[r²SCAN] cubic Be4SiN4 (P-43m, No. 215): formation enthalpy = -1.17 eV per atom